Simulation summary

| Crystal | Case | Method | Remark | Result |
|---|---|---|---|---|
| pristine β-Ga2O3(010) | etch step (*F)(*O)2(*OH)GaF2 → the surface without it + GaF3(g) (GaF3 leaving; once the site has reacted with 3 HF), 1.37 nm² cell | HSE06-D3(BJ)//r²SCAN+rVV10 | not checked against measurements; it's only for a move to another site; the surface is metastable, as it has a lower form | reaction energy to the adsorbed final state, before desorption 0.74 eV |
| amorphous silicon oxyfluoride (SiOF) whose F atomic fraction is 7% (represented by Si36F8O68) | reaction Si-O + HBr → Si-Br + H-O of one molecule with one Si-O bond, at one 1.62 Å bond picked for a low transition state, with the attacked Si bonded to 1 F and 3 O, and the leaving O to 2 Si at an angle of 122° to the bond | r²SCAN on r²SCAN+rVV10 geometries | the same calculation in r2SCAN+rVV10 missed its lab check on reaction energies; the glass is a bond-switching model; the attacked bond doesn't fully break | ΔE_rxn (vs. free molecule + empty glass, negative = favourable) 0.84 eV |
| reaction H2* + I* → HI* + H* on Sc/Si-terminated ScSi(010) (axes c < a < b) | - | optB88-vdW//rev-vdW-DF2 | not checked against measurements | ΔE_rxn (species adsorbed separately) 1.91 eV |
| slab of Ge(110) whose top-layer atoms are each capped with one H | etch step (*Ge)(*GeH)2GeCl + Cl2(g) → (*Ge)(*GeH)GeCl2 + *GeHCl (Cl2 breaking the Ge-Ge chain bond), 1.36 nm² cell | HSE06-D3(BJ)//r²SCAN+rVV10 | not checked against measurements | relative energy of the product at the best site found (separated reactants as zero) -1.21 eV |